We ran r2SCAN on C3Ti2V (Immm, orthorhombic) and found that its net spin moment is 0.0 μB/atom.
When GaNbNi (Cmcm, orthorhombic) is calculated with PBE, the heat of formation is -0.4 eV/atom.
When HMnO2 (Pmn2_1, orthorhombic) is calculated with r2SCAN+rVV10, the net spin moment is 0.0 μB/atom.
When AuCu3-type UGe3 (Pm-3m) is calculated with PBE, the heat of formation is -0.3 eV/atom. Measurements on UGe3 (Pm-3m) find a formation enthalpy of -25.5 kcal/mol (298 K).